Computed values

With HSE06, we obtain for Li2NiGeO4 (C2/m) a calculated least direct gap of 4.79 eV, a density of 5.01 g/cm³ and an energy above competing phases of 25 meV/atom.
Calculations on cubic Ca2Al3O6 (I-43m, cubic) with r2SCAN yield a calculated least direct gap of 1.62 eV.
With HSE06, we obtain for tetragonal MgGa2SiAs4 (I-42m, tetragonal) a calculated least direct gap of 1.53 eV, a density of 4.40 g/cm³ and an energy above competing phases of 14 meV/atom.
With HSE06, we obtain for tetragonal TlYSe4 (I4/mcm, tetragonal) a calculated least direct gap of 2.23 eV.
With r2SCAN+rVV10, we obtain for RbInP (C2/m) a calculated least direct gap of 1.25 eV.
Calculations on SnGeO4 (Cmmm) with HSE06 yield a calculated least direct gap of 3.05 eV and a calculated band gap with spin-orbit coupling of 3.05 eV.
Calculations on monoclinic GaGeO2N (C2/m, monoclinic) with HSE06 yield a calculated least direct gap of 4.11 eV.
With HSE06+D3, we obtain for In2GeSiSe2 (R3m) a calculated least direct gap of 1.23 eV and a density of 5.26 g/cm³.
With HSE06, we obtain for orthorhombic Ba4In6O13 (Iba2, orthorhombic) a calculated least direct gap of 1.76 eV, a density of 6.64 g/cm³ and an energy above competing phases of 36 meV/atom.
With HSE06, we obtain for tetragonal AlSi2C4P (I-42m, tetragonal) a calculated least direct gap of 2.22 eV, a density of 3.25 g/cm³ and an energy above competing phases of 129 meV/atom.
With HSE06, we obtain for rhombohedral TlHg3Cd3GeAs3S12 (R3, rhombohedral) a calculated least direct gap of 2.87 eV.
Calculations on Mg2InSbTe2 (P63mc) with HSE06 yield a calculated least direct gap of 1.42 eV.
Calculations on akimotoite (magnesium metasilicate) with HSE06 yield a calculated least direct gap of 8.30 eV and a density of 3.82 g/cm³. As measured, it has a density of 3.81 g/cm³ (ilmenite, from X-ray cell). As measured, MgSiO3 (enstatite, Pbca) has a band gap of 8.8 eV (300 K, normal-incidence specular reflectance).
Calculations on PbSn2O5 (Pbam) with r2SCAN yield a calculated least direct gap of 1.96 eV.
Calculations on trigonal Ga2PSe (P-3m1, trigonal) with HSE06 yield a calculated least direct gap of 1.40 eV.
With HSE06, we obtain for tetragonal CaSiN2 (calcium silicon nitride) (I-42d, tetragonal) a calculated least direct gap of 5.58 eV. Experimentally, CaSiN2 (orthorhombic, Pbca) has an optical gap of 4.16 eV (approximate value, diffuse reflection spectrum).
With HSE06, we obtain for monoclinic ordered Zr0.25Ti0.75O2 (P2/c, monoclinic) a calculated least direct gap of 4.73 eV, a calculated band gap with spin-orbit coupling of 4.64 eV, a density of 4.83 g/cm³ and an energy above competing phases of 20 meV/atom.
Calculations on monoclinic ordered Sn0.5Ge0.5Te (Cm, monoclinic) with HSE06 yield a calculated least direct gap of 0.78 eV.
Calculations on corundum-type iridium(III) oxide (non-spin-polarized) with r2SCAN yield a calculated least direct gap of 1.47 eV.
Calculations on rhombohedral Ge13Te10S3 (R3, rhombohedral) with HSE06 yield a calculated least direct gap of 0.99 eV.
With HSE06, we obtain for trigonal CaAs2O6 (P-31m, trigonal) a calculated least direct gap of 6.01 eV and a calculated band gap with spin-orbit coupling of 5.71 eV.
With HSE06, we obtain for monoclinic Ta3O6N (Cm, monoclinic) a calculated least direct gap of 2.74 eV, a density of 7.88 g/cm³ and an energy above competing phases of 14 meV/atom.
With HSE06+D3, we obtain for orthorhombic Cd2AsI (Pmc2_1, orthorhombic) a calculated least direct gap of 1.78 eV, a calculated band gap with spin-orbit coupling of 1.64 eV, a density of 5.57 g/cm³ and an energy above competing phases of 25 meV/atom.
With HSE06, we obtain for rhombohedral BaIn2Se2 (R-3m, rhombohedral) a calculated least direct gap of 1.42 eV and a calculated band gap with spin-orbit coupling of 1.19 eV.